Calculations on a vanadium-for-aluminum substitution in ordered AlSb0.5As0.5 [P-4m2] (an ordered alloy, in the growth that favours it most, with chemical potentials relative to the elements of -0.44 eV for V and -0.3 eV for Al) with r²SCAN+rVV10 with HSE06 band edges (remark: the defect may not keep this charge in a larger cell; not checked against measurements) yield a formation energy E_f of the defect with charge -2 for a Fermi level at the top of the valence band of 4.58 eV.